Calculated properties

compound & functional & remark & result \\
\hline
Au(100)/Sr3P4(010) contact & r²SCAN+rVV10 with HSE06 band edges & this method failed a lab check: a barrier's change between two metals on one substrate & n-type barrier height 0.836 eV; p-type barrier height 0.664 eV \\
TiAl(110)/ZrMo2O8(001) contact & r²SCAN+rVV10 with HSE06 band edges & this method failed a lab check: a barrier's change between two metals on one substrate & n-type barrier height 0.478 eV; p-type barrier height 3.85 eV \\
Ag(111) deposited on LaAlO3(10−10) & r²SCAN+rVV10 with HSE06 band edges & - & n-type barrier height 1.84 eV \\
tetragonal MoO2(101)/B6O(01-12) contact & r²SCAN+rVV10 with HSE06 band edges & this method failed a lab check: a barrier's change between two metals on one substrate & n-type barrier height 1.81 eV; p-type barrier height 0.998 eV \\
HfMo2(110)/cubic CdS(110) contact & r²SCAN+rVV10 with HSE06 band edges & this method failed a lab check: a barrier's change between two metals on one substrate & n-type barrier height -0.101 eV; p-type barrier height 2.21 eV \\
Ta2Se3(10-1)/RuGe(110) contact & r²SCAN+rVV10 with HSE06 band edges & this method failed a lab check: a barrier's change between two metals on one substrate & n-type barrier height 0.370 eV; p-type barrier height 0.180 eV \\
FePt(001)/InGaP2(100) [zincblende (110)] contact, lattice match 3 & r²SCAN+rVV10 with HSE06 band edges & this method failed a lab check: a barrier's change between two metals on one substrate & n-type barrier height 0.828 eV; p-type barrier height 0.952 eV \\
Al(110)/Te2SO7(110) contact, lattice match 3 & r²SCAN+rVV10 with HSE06 band edges & this method failed a lab check: a barrier's change between two metals on one substrate & n-type barrier height 2.16 eV; p-type barrier height 2.66 eV \\
single-layer α-In2Se3 (tetrahedral In down) on an Au(100) electrode & r²SCAN+rVV10 with HSE06 band edges & this method failed a lab check: a barrier's change between two contacts, against spectra & n-type barrier height 0.420 eV; p-type barrier height 1.12 eV \\
Ni2Si(001)/YNiSb(110) contact & r²SCAN+rVV10 with HSE06 band edges & this method failed a lab check: a barrier's change between two metals on one substrate & n-type barrier height 0.210 eV; p-type barrier height 0.190 eV \\
I4/mmm Mn3Ga(001) on P63/mmc MoS2(0001) & r²SCAN+rVV10 with HSE06 band edges & this method failed a lab check: a barrier's change between two metals on one substrate & n-type barrier height 0.649 eV; p-type barrier height 0.797 eV \\
Mo2GaC(0001)/Si(111) contact, lattice match 3 & r²SCAN+rVV10 with HSE06 band edges & this method failed a lab check: a barrier's change between two metals on one substrate & n-type barrier height 0.287 eV; p-type barrier height 0.828 eV \\
Zn(0001) deposited on corundum-type Al2O3(11−20) & r²SCAN+rVV10 with HSE06 band edges & - & n-type barrier height 2.38 eV \\
InP(100)–Sr interface & r²SCAN with HSE06 band edges & this method failed a lab check: a barrier's change between two contacts on one III–V crystal; this method failed a lab check: a barrier's change between two nitrides or other such compounds on Si or Ge & n-type barrier height 0.0148 eV; p-type barrier height 1.32 eV \\
monoclinic MoO2(010)/cubic ZrO2(111) contact & r²SCAN+rVV10 with HSE06 band edges & this method failed a lab check: a barrier's change between two metals on one substrate & n-type barrier height 2.19 eV; p-type barrier height 2.81 eV \\
Pt(100)/Co3O4(100) contact & r²SCAN+rVV10 with HSE06 band edges & this method failed a lab check: a barrier's change between two metals on one substrate & n-type barrier height 1.47 eV; p-type barrier height 1.74 eV \\
TaSi2(0001)/AlInAs2(100) [zincblende (110)] contact & r²SCAN+rVV10 with HSE06 band edges & this method failed a lab check: a barrier's change between two metals on one substrate & n-type barrier height 0.614 eV; p-type barrier height 0.784 eV \\
Nb(110) deposited on CaTiO3(001) & r²SCAN+rVV10 with HSE06 band edges & - & n-type barrier height 0.0105 eV \\
I4/mcm Zr2Ni(110) on I4/mmm Sr2ZnN2(001), fit 3 & r²SCAN+rVV10 with HSE06 band edges & this method failed a lab check: a barrier's change between two metals on one substrate & n-type barrier height 0.221 eV; p-type barrier height 1.40 eV \\
YP(100)/RbF(100) contact & r²SCAN+rVV10 with HSE06 band edges & this method failed a lab check: a barrier's change between two metals on one substrate & n-type barrier height 0.656 eV; p-type barrier height 7.09 eV \\
TiAl(101)/SrTa2O6(100) contact & r²SCAN+rVV10 with HSE06 band edges & this method failed a lab check: a barrier's change between two metals on one substrate & n-type barrier height 0.189 eV; p-type barrier height 4.61 eV \\
Pnma Ni2Si(001) on Pnma MoO3(100) & r²SCAN+rVV10 with HSE06 band edges & this method failed a lab check: a barrier's change between two metals on one substrate & n-type barrier height 0.182 eV; p-type barrier height 3.02 eV \\
Ge(110)–Zn interface & r²SCAN with HSE06 band edges & - & n-type barrier height 0.579 eV; p-type barrier height 0.0740 eV \\
Ru(10-10)/GeSe(100) contact & r²SCAN+rVV10 with HSE06 band edges & this method failed a lab check: a barrier's change between two metals on one substrate & n-type barrier height 0.355 eV; p-type barrier height 0.977 eV \\
Au(001) deposited on ZrO2-terminated BaZrO3(001) & r²SCAN+rVV10 with HSE06 band edges & - & n-type barrier height 2.39 eV \\
Ag(111) deposited on CaZrO3(001) & r²SCAN+rVV10 with HSE06 band edges & - & n-type barrier height 2.03 eV \\
P6422 TaSi2(0001) on Cmc21 BaMgF4(010), fit 2 & r²SCAN+rVV10 with HSE06 band edges & this method failed a lab check: a barrier's change between two metals on one substrate & n-type barrier height 2.17 eV; p-type barrier height 7.29 eV \\
Fm-3m Au(100) on I4/mmm K2UO4(001) & r²SCAN+rVV10 with HSE06 band edges & this method failed a lab check: a barrier's change between two metals on one substrate & n-type barrier height 2.43 eV; p-type barrier height 0.857 eV \\
Cmcm CrB(111) on I-42d CuAlS2(101) & r²SCAN+rVV10 with HSE06 band edges & this method failed a lab check: a barrier's change between two metals on one substrate & n-type barrier height 1.70 eV; p-type barrier height 1.43 eV \\
Ti(0001) deposited on Sr-terminated SrHfO3(101) & r²SCAN+rVV10 with HSE06 band edges & - & n-type barrier height 1.27 eV \\
Os(0001) deposited on CaMoO4(001) & r²SCAN+rVV10 with HSE06 band edges & - & n-type barrier height 0.974 eV \\
V2B3(010)/FeAs2(101) contact & r²SCAN+rVV10 with HSE06 band edges & this method failed a lab check: a barrier's change between two metals on one substrate & n-type barrier height 0.542 eV; p-type barrier height 0.782 eV \\